Calculated properties

## WSi<sub>2</sub> (tungsten silicide) (I4/mmm), interstitial fluorine diffusion, in the fastest direction, within the (001) plane, under 1 bar each of HF and H2, as if the solution stayed dilute and no compound formed
RPBE + harmonic transition-state theory on rescaled r²SCAN geometries and vibrations results
remark: not checked against measurements
log10 P (permeability in atoms/m/s, T = 100 °C): -64.6
log10 P (permeability in atoms/m/s, T = 400 °C): -27.9
log10 P (permeability in atoms/m/s, T = 800 °C): -10.8